| Crystal | Symmetry | System | Functional | Theoretical band gap [eV] |
|---|---|---|---|---|
| rhombohedral SnIn6Te10 | R-3m, no. 166 | with the lattice vectors of SnSb6Te10 | HSE06+D3(BJ) | 0.00 |